## MnAu4Ag (space group P4/mmm, no. 123)
DFT-PBEsol results
remark: not the ground state
ΔEf: -0.02 eV/atom